Calculated properties

| Compound | Symmetry | System | Method | Remark | Result |
|---|---|---|---|---|---|
| Cs₂HgSe₂ | Pbam | - | r²SCAN+rVV10 | - | rms atomic displacement of cesium per Cartesian direction at 298 K 0.175 Å; rms atomic displacement of mercury per Cartesian direction at 298 K 0.176 Å; rms atomic displacement of selenium per Cartesian direction at 298 K 0.173 Å |
| CaHgSn | P63mc | holes | r²SCAN+SOC | The undoped crystal's own electrons and holes change the coefficient by 10 μV/K or more up to 10²⁰ per cm³ at 300 K, up to 10²⁰ at 600 K and up to 10²⁰ at 900 K, and the second set's often at heavier doping and lower temperature too. Those values, of which some even have their sign reversed, hang on the overlap, and on giving electrons and holes the same relaxation time. r2SCAN can close a real gap. HSE06 gives these bands no gap | Seebeck coefficient (1e+18 cm⁻³ doping, 300 K) -43 μV/K; Seebeck coefficient (1e+19 cm⁻³ doping, 300 K) -42 μV/K; Seebeck coefficient (1e+20 cm⁻³ doping, 300 K) -28 μV/K; Seebeck coefficient (1e+21 cm⁻³ doping, 300 K) 16 μV/K |
| ZnInGaTeSe3 | P1 | - | r²SCAN+rVV10 and r²SCAN | signs depend on the cell's orientation | piezoelectric constant d31 2.1 pC/N; piezoelectric constant d32 -1.5 pC/N; piezoelectric constant d33 -0.3 pC/N; piezoelectric constant d34 0.7 pC/N; piezoelectric constant d35 1.4 pC/N; piezoelectric constant d36 -6.6 pC/N |
| Ca(OH)2 | P21/c | - | r²SCAN | - | heat capacity per unit mass at constant volume and 298 K 1.04 J/g·K |
| TiMnPtAl | F-43m | - | r²SCAN | - | Froehlich coupling parameter of the electron polaron 0.238; conduction-band polaron binding energy 10 meV; electron polaron mass 1.0 mₑ; Fröhlich polaron coupling constant for holes 0.177; hole-polaron binding energy Eb 7.6 meV; polaron-renormalised hole mass 0.62 mₑ |
| K₂S₅ (dipotassium pentasulfide) | P2₁2₁2₁ | - | r²SCAN+rVV10 and r²SCAN | - | Froehlich coupling parameter of the electron polaron 2.69; conduction-band polaron binding energy 49 meV; electron polaron mass 1.8 mₑ; Fröhlich polaron coupling constant for holes 5.60; average LO phonon energy 18 meV |
| K₂EuF₆ | Immm | at 300 kelvin | r²SCAN | - | median group speed of heat-carrying modes in the direction of best heat conduction 2.1 km/s; median τph (heat carriers, highest-κ direction) 3.9 ps |
| Ba₂ZnBiAs | P2₁/m | p-type conduction | r²SCAN+SOC | The undoped crystal's own electrons and holes change the coefficient by 10 μV/K or more up to 10¹⁸ per cm³ at 600 K and up to 10¹⁹ at 900 K, and the second set's often at heavier doping and lower temperature too. Those values hang on the gap, and on giving electrons and holes the same relaxation time. r2SCAN usually makes a gap too narrow. HSE06 gives these bands a gap of 0.57 eV | Seebeck coefficient (1e+18 cm⁻³ doping, 600 K) 250 μV/K; Seebeck coefficient (1e+19 cm⁻³ doping, 600 K) 241 μV/K; Seebeck coefficient (1e+20 cm⁻³ doping, 600 K) 102 μV/K |